Simulation summary

[PBEsol] Cu5Ag (P-62m): volume = 12.3 Å³ per atom
[DD-r2SCANH] C8H28F6N2O4V2 (P-1), at 0.5 GPa: magnetic moment = 0.04 μB per atom